Computed values

| compound | case | method | remark | deuterium kinetic isotope effect (k_H/k_D) for the backward reaction at 125 °C | deuterium kinetic isotope effect (k_H/k_D) for the backward reaction at 400 °C |
|---|---|---|---|---|---|
| an N vacancy near the interface of Al2O3 on Al0.25Ga0.75N(0001) | 1.5 Å into the Al0.25Ga0.75N from interface 1, the Ga face, (0001), of Al0.25Ga0.75N against Al2O3, total charge +2, reaction: H in the N vacancy → the vacancy + H on a nearby anion | r²SCAN + harmonic transition-state theory | one path at one site in one model; the products have a lower arrangement; only H's modes are counted; no tunnelling; not checked against measurements | 5.4 | 2.8 |
| O-vacancy defect near the interface of an amorphous Al₂O₃ film on amorphous SiO₂ | 2.1 Å into the amorphous Al2O3 from interface 1, total charge +1, reaction: H in the O vacancy → the vacancy + H on a nearby anion | r²SCAN + harmonic transition-state theory | one path at one site in one model; the products have a lower arrangement; only H's modes are counted; no tunnelling; not checked against measurements | 3.6 | 2.3 |
| O-vacancy defect near the interface of an amorphous HfO₂ film on amorphous InGaZnO₄ | 6.7 Å into the amorphous InGaZnO4 from interface 2, total charge 0, reaction: the O vacancy + H2 → 2 H on its cations | r²SCAN + harmonic transition-state theory | one path at one site in one model; may include a change elsewhere in the stack; the products have a lower arrangement; only H's modes are counted; no tunnelling; not checked against measurements | 2.4 | 1.8 |
| an O vacancy near the interface of amorphous Al2O3 on amorphous InGa3Zn2O8 | 0.7 Å into the amorphous Al2O3 from interface 1, total charge 0, reaction: the O vacancy + H2 → 2 H on its cations | r²SCAN + harmonic transition-state theory | one path at one site in one model; only H's modes are counted; no tunnelling; not checked against measurements | 1.6 | 1.5 |
| Si dangling bond (three O back bonds) near the interface of SiO₂ with the polar faces of 4H-SiC | 4.6 Å into the amorphous SiO2 from interface 1, the Si face, (0001), of 4H-SiC against SiO2, total charge 0, reaction: Si• + NH3 → Si-NH2 + H | r²SCAN + harmonic transition-state theory | one path at one site in one model; the bonds that change differ from those named; only H's modes are counted; no tunnelling; not checked against measurements | 1.2 | 1.4 |
| regular O atom near the interface of amorphous Al2O3 on ZnO(11-20) | 1.3 Å into the amorphous Al2O3 from interface 2, total charge +1, reaction: O-H → H on another O, sought towards the channel's middle | r²SCAN + harmonic transition-state theory | one path at one site in one model; only H's modes are counted; no tunnelling; not checked against measurements | 3.9 | 2.5 |
| a Si dangling bond (backed by two Si and one O) near the interface of Al2O3 on Si(001) | 0.6 Å into the Si from interface 2, the lower (001) face of Si against Al2O3, total charge +1, reaction: Si-H → bare Si + H in a nearby bond | r²SCAN + harmonic transition-state theory | one path at one site in one model; only H's modes are counted; no tunnelling; the same calculation in HSE06 missed its lab check | 1.8 | 1.6 |
| regular silicon-silicon bond near the interface of SiO₂ on Si₀.₇₅Ge₀.₂₅(001) biaxially strained to match silicon | 1.6 Å into the Si0.75Ge0.25 from interface 1, total charge 0, reaction: Si-Si + H2 → Si-H + H-Si | r²SCAN + harmonic transition-state theory | one path at one site in one model; only H's modes are counted; no tunnelling; not checked against measurements | 3.0 | 2.0 |
| a regular O atom near the interface of amorphous HfO2 on amorphous InGa3Zn2O8 | 0.9 Å into the amorphous HfO2 from interface 2, total charge +1, reaction: O-H → H on another O, sought towards the channel's middle | r²SCAN + harmonic transition-state theory | one path at one site in one model; only H's modes are counted; no tunnelling; not checked against measurements | 3.7 | 2.3 |
| unsaturated Ga bond with As_2O back-bonds near the interface of Al₂O₃ on cation-terminated In₀.₅Ga₀.₅As(001) | 0.5 Å into the In0.5Ga0.5As from interface 1, the upper cation-terminated (001) face of In0.5Ga0.5As against Al2O3, total charge 0, reaction: Ga-H → bare Ga + H in a nearby bond | r²SCAN + harmonic transition-state theory | one path at one site in one model; the bonds that change differ from those named; the products have a lower arrangement; only H's modes are counted; no tunnelling; not checked against measurements | 1.8 | 1.6 |
| regular O atom near the interface of HfO2/SiO2 on Si(001) | 1.3 Å into the amorphous SiO2 from interface 1, the upper (001) face of Si against SiO2, total charge +1, reaction: H in a bond of the channel → H on the interface's O | r²SCAN + harmonic transition-state theory | one path at one site in one model; only H's modes are counted; no tunnelling; not checked against measurements | 5.0 | 2.6 |
| a regular O atom near the interface of amorphous SiO2 on amorphous InGaZnO4 | 1.6 Å into the amorphous SiO2 from interface 1, total charge +1, reaction: O-H → H on another O, sought towards the channel's middle | r²SCAN + harmonic transition-state theory | one path at one site in one model; only H's modes are counted, with one too many at the saddle; no tunnelling; not checked against measurements | 2.7 | 1.7 |
| vacant O site near the interface of orthorhombic-phase Hf₀.₅Zr₀.₅O₂(100) on amorphous SiO₂ | 5.0 Å into the amorphous SiO2 from interface 1, total charge +1, reaction: Si-H-Si → Si-Si + H on a nearby anion | r²SCAN + harmonic transition-state theory | one path at one site in one model; the end differs between HSE06 and r2SCAN; only H's modes are counted; no tunnelling; not checked against measurements | 4.0 | 2.4 |
| an N dangling bond (backed by two Si) near the interface of Si3N4 on the polar faces of Al0.25Ga0.75N | 4.8 Å into the amorphous Si3N4 from interface 2, the N face, (000-1), of Al0.25Ga0.75N against Si3N4, total charge 0, reaction: N• + H2 → N-H + H | r²SCAN + harmonic transition-state theory | one path at one site in one model; only H's modes are counted; no tunnelling; not checked against measurements | 2.0 | 1.7 |
| Si dangling bond backed by two O and one Si near the SiO₂/Si(110) interface | 1.4 Å into the amorphous SiO2 from interface 1, total charge +1, reaction: Si-H → bare Si + H in a nearby bond | r²SCAN + harmonic transition-state theory | one path at one site in one model; only H's modes are counted; no tunnelling; the same calculation in HSE06 missed its lab check | 2.1 | 1.7 |
| O-vacancy defect near the interface of an amorphous HfO₂ film on amorphous In₃GaZn₂O₈ | 0.5 Å into the amorphous In3GaZn2O8 from interface 2, total charge 0, reaction: the O vacancy + H2 → 2 H on its cations | r²SCAN + harmonic transition-state theory | one path at one site in one model; may include a change elsewhere in the stack; a lower spin state wasn't relaxed; only H's modes are counted, with one too many at the saddle; no tunnelling; not checked against measurements | 1.5 | 1.2 |
| O-vacancy defect near the interface of an amorphous HfO₂ film on amorphous InGaZn₄O₇ | 1.8 Å into the amorphous HfO2 from interface 1, total charge 0, reaction: the O vacancy + H2 → 2 H on its cations | r²SCAN + harmonic transition-state theory | one path at one site in one model; may include a change elsewhere in the stack; only H's modes are counted, with one too many at the saddle; no tunnelling; not checked against measurements | 2.0 | 1.4 |
| an O vacancy near the interface of amorphous Al2O3 on amorphous In3GaZn2O8 | 2.6 Å into the amorphous In3GaZn2O8 from interface 1, total charge +1, reaction: H in the O vacancy → the vacancy + H on a nearby anion | r²SCAN + harmonic transition-state theory | one path at one site in one model; an end point may not be fully relaxed; may include a change elsewhere in the stack; more than one step, with one saddle converged; the path dips below its end; the products have a lower arrangement; only H's modes are counted; no tunnelling; not checked against measurements | 5.1 | 2.7 |
| non-defect Si-O bond near the interface of a-SiO₂ covered by a-HfO₂ | 1.3 Å into the amorphous SiO2 from interface 1, total charge 0, reaction: Si-O + H2 → Si-H + H-O | r²SCAN + harmonic transition-state theory | one path at one site in one model; the products have a lower arrangement; only H's modes are counted; no tunnelling; not checked against measurements | 3.3 | 2.1 |